Simulation summary

RbReCl6 (C2/c) by r2SCAN+rVV10 => computed energy gap E_g in the insulating spin channel 2.25 eV
Na4Ce3MnS8 (R-3m) by r²SCAN => computed energy gap E_g in the insulating spin channel 2.75 eV
YCu3V4O12 (C2/m) by r2SCAN+U => computed energy gap E_g in the insulating spin channel 1.49 eV
Cs2CaZn3F12 (R-3m) by r²SCAN => computed energy gap E_g in the insulating spin channel 6.53 eV
Rb3Cu2InF9 (C2/m) by r²SCAN => computed energy gap E_g in the insulating spin channel 1.91 eV
LiSrRu2O8 (C2/m) by r²SCAN => computed energy gap E_g in the insulating spin channel 2.70 eV
Ag2FeTeO6 (R-3) by r2SCAN+U => computed energy gap E_g in the insulating spin channel 1.87 eV
CoMnS2 (P-4m2) by r2SCAN+rVV10 => computed energy gap E_g in the insulating spin channel 1.51 eV
ThPa2O6 (P-3m1) by r²SCAN => computed energy gap E_g in the insulating spin channel 4.62 eV
FeTiIrO6 (P-31c) by r2SCAN+U => computed energy gap E_g in the insulating spin channel 1.56 eV
LuPu2O6 (Immm) by r2SCAN+U => computed energy gap E_g in the insulating spin channel 2.94 eV
K2U2HfSe6 (C2/m) by r2SCAN+rVV10 => computed energy gap E_g in the insulating spin channel 2.39 eV